{"compound": "(111) face of bare copper", "system": "ordered monolayer of the sulfonic acid C10H5F17O3S (R-SO3H → RSO3* + ½ H2, R = 1H,1H,2H,2H-perfluorodecyl)", "method": "optB88-vdW on rev-vdW-DF2 geometries", "remark": "this kind of calculation missed its lab check", "most stable coverage by energy per molecule (among 2.6, 3.04 and 3.64) [molecules/nm²]": 3.64}